{"formula": "La7Ir5", "sg": "#12", "xc": "r²SCAN+rVV10", "elongation of the Wulff polyhedron": 1.05, "flatness of the equilibrium crystal habit": 1.1, "Wulff area fraction of the main facet family [%]": 25, "average surface energy γ_avg of the Wulff particle [J/m^2]": 1.039, "formation energy of a 5-nanometer particle [eV atom⁻¹]": -0.459, "sphericity (Wulff construction)": 0.93}
{"formula": "Y3AlN2", "sg": "#194", "xc": "r²SCAN", "elongation of the Wulff polyhedron": 1.41, "flatness of the equilibrium crystal habit": 1, "Wulff area fraction of the main facet family [%]": 51, "average surface energy γ_avg of the Wulff particle [J/m^2]": 1.24, "formation energy of a 5-nanometer particle [eV atom⁻¹]": -1.174, "sphericity (Wulff construction)": 0.93}
{"formula": "Ba2CaAs2", "sg": "P21/c", "xc": "r²SCAN+rVV10", "elongation of the Wulff polyhedron": 1.06, "flatness of the equilibrium crystal habit": 1.058, "Wulff area fraction of the main facet family [%]": 22, "average surface energy γ_avg of the Wulff particle [J/m^2]": 0.68, "formation energy of a 5-nanometer particle [eV atom⁻¹]": -1.193, "sphericity (Wulff construction)": 0.95}
{"formula": "Zr3O2", "sg": "#167", "xc": "r²SCAN+rVV10", "elongation of the Wulff polyhedron": 1.05, "flatness of the equilibrium crystal habit": 1, "average surface energy γ_avg of the Wulff particle [J/m^2]": 1.97, "formation energy of a 5-nanometer particle [eV atom⁻¹]": -2.128, "sphericity (Wulff construction)": 0.95}